Q: What does r2SCAN give for an O atom (bonded to 1 In and 2 Ga; 2.88 Å from the defect) at an O vacancy holding one H (charge +1; as H on metal; the missing O was bonded to 1 In, 1 Ga and 1 Zn; nearest metals In at 2.1 Å, Zn at 2.4 Å, Ga at 3.3 Å, In at 3.5 Å and Zn at 3.7 Å) in low-density non-crystalline InGaZnO4 (mass density 5.24 g/cm³) (remark: not checked against measurements; a learned potential made the glass; includes a lasting rearrangement of the glass; without the cell's charged background, about 0.2 eV higher per unit of positive charge; with the core hole its sign may differ)?
A: The initial-state O 1s binding-energy shift (relative to its element's mean in the defect-free film) is 0.44 eV and the initial-state O 1s binding-energy shift (relative to the same atom without the defect) is 0.27 eV.